Calculated properties

InKS (P2<sub>1</sub>/m)
functional: r2SCAN meta-GGA
minimum distance from In to its nearest neighbors: 2.635 Å
distance from indium to the furthest atom in its first coordination sphere: 2.896 Å

Al2InGa2As5 (Cm)
functional: HSE06 hybrid DFT
minimum distance from In to its nearest neighbors: 2.600 Å
distance from indium to the furthest atom in its first coordination sphere: 2.630 Å

AsIn<sub>4</sub>N<sub>3</sub> (P3m1), uniaxial strain ε = -2.4% along [0001]
functional: r2SCAN meta-GGA
remark: doubtful: the k-mesh, or the interpolation on it, may be too coarse
minimum distance from In to its nearest neighbors: 2.143 Å
distance from indium to the furthest atom in its first coordination sphere: 2.220 Å